First-principles data

Within r²SCAN, Sn4Au2Y3 (C2/m) is found to have a C46 of -5.0 GPa.
Within r2SCAN+rVV10, C16H18Cs2N4O12V2 (P-1) is found to have a C44 of 8.5 GPa, a C55 of 12.9 GPa, a C66 of 15.6 GPa, a C14 of -4.8 GPa, a C15 of -2.1 GPa and a C16 of 22.3 GPa.
Ni2Mg5Y4 (P2/m) was studied in r²SCAN, where its C46 equals -4.6 GPa.
olivine-type Mg2SiSe4 was studied in r²SCAN, where its C44 equals 25.7 GPa, its C55 equals 23.5 GPa and its C66 equals 24.0 GPa.